Compound; Symmetry; System; Theory; Remark; Result
Co2GaGe; Fm-3m; -; DFT-HSE06; doubtful: it includes the strain energy of another functional's geometry; formation energy from the elements -0.08 eV per atom
Ag4Cu; P4/nmm; (100) surface, 11.4 Å film; DFT-PBEsol; -; surface energy σ 1.26 J/m²
AlCoMo3Nb3; R3; Fe_Co defect, 1 in 4; DFT-HSE06; -; "N(E) within ~0.4 eV of EF 0.609 states/eV per atom; near-EF spin polarization 17.01 %; cell spin magnetic moment 11.34 μ_B; maximum spin magnetic moment on a single atom 3.246 μ_B"
LaLuSc2Se6; P3m1; neutral V_Sc defect (site 2 of 2), 30-atom cell; DFT-r2SCAN; -; "cell spin magnetic moment 2.938 μ_B; maximum spin magnetic moment on a single atom 0.308 μ_B"
AlN4NbW2; P3m1; -; DFT-PBEsol; -; N(E) within ~0.2 eV of EF 0.437 states/eV per atom
Ca3RhZn3; P-1; Zr_Ca defect (8-fold site), 1 in 12; DFT-r2SCAN; doubtful: it includes the strain energy of another functional's geometry; substitutional energy 0.16 eV
TmPtSb; F-43m; -; DFT-PBEsol; -; net magnetic moment μ 0.54 μB/atom
CoNi5Pd2; C2/m; -; PBEsol+DMFT; -; "largest paramagnetic-state d-shell local moment at long times 1.397 μ_B; max. instantaneous d moment 1.802 μ_B; quasiparticle mass renormalisation 2.798"